## As(NMe2)3 adsorbed on bare Cu(111), molecular adsorbate, areal density 1.14 nm⁻²
r²SCAN+rVV10 results
closest bonding distance of adsorbate As to surface Cu: 2.34 Å
closest bonding distance of adsorbate N to surface Cu: 2.19 Å
maximum change in As–N bond length upon adsorption: 0.113 Å
maximum change in C–N bond length upon adsorption: 0.026 Å